r²SCAN gives In<sub>2</sub>O<sub>8</sub>PV (space group Amm2) (+1.2% isotropic strain within the (001) plane) a unit-cell parameter a of 6.827 Å, a lattice constant b of 5.613 Å, a length of lattice vector c of 8.157 Å, a ρ of 4.670 g cm⁻³, a nearest-neighbor distance averaged over all atoms of 1.701 Å and a shortest In–neighbor distance in the first coordination shell of 2.087 Å.
GGA-PBEsol predicts that AgLiNbO<sub>6</sub>Ta (space group R3) (uniaxial strain ∥ [1-100]: -1%) has a unit-cell parameter a of 5.299 Å, a length of lattice vector c of 13.92 Å, a ρ of 7.090 g cm⁻³, a nearest-neighbor distance averaged over all atoms of 1.973 Å, a shortest Li–neighbor distance in the first coordination shell of 2.144 Å and a maximum distance from Li to its first-shell neighbors of 2.256 Å.
GGA-PBEsol gives ruthenium metal (space group P6<sub>3</sub>/mmc) an average v<sub>F</sub> of 5.230 10⁵ m/s.
MS2 gives B2 cesium chloride an effective mass of electrons of 0.57 m0.